CuAgGa2 in R3m, rhombohedral was studied in DFT-r2SCAN, where its plasma frequency equals 8.33 eV, its rms Fermi velocity equals 11.4 ×10⁵ m/s, its resistivity times mean free path equals 8.50 ×10⁻¹⁶ Ω m², its lowest plasma frequency equals 7.73 eV, its highest plasma frequency equals 8.62 eV and its resistivity times mean free path along best axis equals 7.82 ×10⁻¹⁶ Ω m².
FeNi15Zn4 in P4/mmm, tetragonal was studied in DFT-r2SCAN, where its plasma frequency equals 4.56 eV, its rms Fermi velocity equals 3.73 ×10⁵ m/s, its resistivity times mean free path equals 11.0 ×10⁻¹⁶ Ω m², its lowest plasma frequency equals 3.94 eV, its highest plasma frequency equals 4.84 eV and its resistivity times mean free path along best axis equals 9.60 ×10⁻¹⁶ Ω m².